Computed values

Ac3Cu2RuO9 (space group #12)
functional: r2SCAN meta-GGA
calculated fundamental gap including spin–orbit effects: 0.00 eV

MnCo3Pt12 (space group #123)
functional: r2SCAN meta-GGA
calculated fundamental gap including spin–orbit effects: 0.00 eV